* LaCuTeS (No. 14), lanthanum-on-copper antisite: r2SCAN with HSE06 band edges (remark: further charges may be stable) transition level above valence band (+2/+1) 1.02 eV, transition level below conduction band (+2/+1) 0.05 eV, transition level above valence band (+1/0) 1.05 eV, transition level below conduction band (+1/0) 0.01 eV
* SrIn2O4 (No. 62), strontium-on-indium antisite, Wyckoff position 4c at (0.07, 0.25, 0.39): hybrid DFT (HSE06) zero phonon line (electron capture at charge 0) 2.72 eV, relaxation energy (electron capture at charge 0) 0.92 eV, mean phonon energy (electron capture at charge 0) 50 meV, lower bound on the Huang Rhys factor (electron capture at charge 0) 18.4, classical barrier to nonradiative capture (electron capture at charge 0) 0.87 eV, emission peak if radiative (electron capture at charge 0) 1.80 eV
* MgHgZn2Se4 (No. 121), lithium dopant on a zinc site: r2SCAN+rVV10 with HSE06 band edges (remark: further charges may be stable) transition level above valence band (0/-1) 0.21 eV, transition level below conduction band (0/-1) 1.77 eV
* zincblende Si0.5Ge0.5 (No. 216), phosphorus dopant on a silicon site neighboring an arsenic dopant on a silicon site, chemically ordered alloy: hybrid DFT (HSE06) (remark: As_Si–P_Si can rearrange into a lower defect; shallow levels aren't counted) highest stable charge 2 e
* AlB2-type TaB2 (P6/mmm), dilute N solute on B's site: DFT (r2SCAN) heat of solution at saturation 5.69 eV, change of volume 2.2 Å³ per solute atom, strongest binding with a neighbouring vacancy 0.93 eV
* Bi2(SO4)3 (No. 148), (0001)-oriented surface, Bi-terminated, with 3 O beneath: DFT (r2SCAN) outer atoms move out from slab middle (Bi) -0.91 Å
* VCoSi (Pnma), (101) surface, ending in VSi over V, from the bulk band edges: DFT (r2SCAN) ionization potential 4.30 eV
* GaSb, vacant antimony site neighboring a silicon dopant on an antimony site: hybrid DFT (HSE06) (remark: Si_Sb–v_Sb(-2) can rearrange into a lower defect; the host may rearrange around Si_Sb–v_Sb(-2); Si_Sb–v_Sb can rearrange into a lower defect; v_Sb(-1) can rearrange into a lower defect; v_Sb can rearrange into a lower defect) binding energy (positive if they attract) (Fermi level at the conduction band's bottom) -0.04 eV
* 4H-SiC (No. 186), carbon interstitial neighboring a silicon-on-carbon antisite: DFT (r2SCAN) (remark: Si_C–C_i(+2) has rearranged away from the named sites) binding energy (positive if they attract) (Si_C(0) + C_i(+2) → Si_C–C_i(+2)) 3.15 eV
* Zn2Sn2Sb3As (No. 5), (001)-oriented surface, terminated by a half layer of Sb, with Zn beneath, from the bulk band edges: r2SCAN+rVV10 ionization potential 4.53 eV
* YMg11Pd (No. 12), (001)-oriented surface, terminated by 2 Mg, with 2 Mg and MgPd beneath: DFT (r2SCAN) work function 3.49 eV
* Pb5ZrTi4O15 (No. 35), interstitial hydrogen: hybrid DFT (HSE06) transition level above valence band (+1/-1) 2.96 eV, transition level below conduction band (+1/-1) 0.24 eV
* Zr5Te4 (No. 87), dilute Mo dopant: DFT (r2SCAN) (remark: it replaces Zr) heat of solution at saturation 0.75 eV, change of volume -8.2 Å³ per solute atom
* BiGe4Te5 (No. 71), (001)-oriented surface, terminated by a half layer of BiTe, with Ge beneath: r2SCAN+rVV10 surface energy 0.48 J/m²
* YScO3 (No. 148), (0001)-oriented surface, Y-terminated, with 3 O beneath, from the bulk band edges: hybrid DFT (HSE06) electron affinity -1.60 eV
* BiInTaO6 (No. 102), (100)-oriented surface, O-terminated, with 2 O beneath: DFT (r2SCAN) outer atoms move out from slab middle (O) -0.05 Å
* HfZr4TiSi4 (P4/m), (110) surface, ending in Zr over HfTi and, on the other side, ending in Si over Zr2Si2: DFT (r2SCAN) mean surface energy 2.30 J/m², mean tensile surface stress averaged over directions 1.8 N/m
* BaSi7N10 (No. 7), aluminum dopant on a silicon site, 2a site (0.11, 0.38, 0.36), most favorable growth conditions for the defect: r2SCAN with HSE06 band edges (remark: further charges may be stable) formation energy with Fermi level at valence band top (charge 0) 1.73 eV, formation energy with Fermi level at valence band top (charge -1) 2.98 eV
* BaIn2As2 (No. 10), (210)-oriented surface, In-terminated, with 2 In beneath: r2SCAN+rVV10 outer atoms move out from slab middle (In) -0.65 Å
* ordered AlAs0.5P0.5 (No. 122), (102)-oriented surface, Al2AsP-terminated, with Al2AsP beneath, from the bulk band edges: DFT (r2SCAN) electron affinity 3.94 eV
* Ge4Se9 (Pca21), neutral Se vacancy, site 4a at 0.11 0.83 0.33, Se-rich: r2SCAN+rVV10 defect formation energy 0.66 eV
* CdVI4 (No. 12): r2SCAN+U+rVV10 exfoliation energy 12.8 meV/Å², exfoliation energy 65 meV/atom, layer ionisation energy 5.99 eV
* SrGeO3 (P-1), La on Sr's site, site 2i at 0.25 0.5 0.01, in the growth that favours it most: r2SCAN with HSE06 band edges (remark: further charges may be stable) formation energy with Fermi level at valence band top (charge +1) -3.45 eV
* Ta12MoO33 (No. 5), (10-1)-oriented surface, O-terminated, with a half layer of Ta, a half layer of O, O (out of 3 O), a half layer of Ta, 2 O (out of 3 O), a half layer of O, a half layer of Ta and O beneath: DFT (r2SCAN) calculated gap at face 2.33 eV
* hexagonal BN, magnesium dopant on a boron site neighboring a magnesium dopant on a boron site: hybrid DFT (HSE06) (remark: the host may rearrange around Mg_B–Mg_B(+1); Mg_B–Mg_B can rearrange into a lower defect) transition level above valence band (+1/0) 1.05 eV, transition level below conduction band (+1/0) 4.50 eV
* Cu2BeSiTe4 (I-42m), Ni on Cu's site: r2SCAN+rVV10 with HSE06 band edges unpaired electrons (charge +1) 2, unpaired electrons (charge 0) 1, unpaired electrons (charge -1) 0.00
* Ba2CrNbS6 (C2/m), Ba migration by the interstitial mechanism, charge: 2, path: the easiest: r2SCAN on a learned potential's paths migration barrier 1.26 eV
* Er3CuSnS7 (No. 173), vacant copper site: hybrid DFT (HSE06) (remark: 4f levels left out) transition level above valence band (+1/-1) 0.52 eV, transition level below conduction band (+1/-1) 1.96 eV
* Ca2CuZn2P3 (No. 194), vacant phosphorus site, 4f position, fractional coordinates 1/3, 2/3, 0.07, growth conditions that best promote this defect: r2SCAN with HSE06 band edges formation energy with Fermi level at valence band top (charge +1) 1.65 eV, formation energy with Fermi level at valence band top (charge -1) 2.93 eV
* Ba2VS4 (P21/m), (010) surface, ending in half a plane of S over Ba2VS2 and 2 S, from the bulk band edges: r2SCAN+rVV10 electron affinity 4.11 eV
* Dy2OS2 (No. 14), oxygen-on-sulfur antisite, 4e site (0.18, 0.63, 0.58): r2SCAN with HSE06 band edges (remark: 4f levels left out) transition level above valence band (+1/0) 0.27 eV, transition level below conduction band (+1/0) 3.27 eV
* TixMn1−xB2 (x = 0.5) (No. 191), substitutionally disordered alloy: DFT (r2SCAN) mean nearest neighbour distances (Ti–B) 2.35 Å, mean nearest neighbour distances (Mn–B) 2.35 Å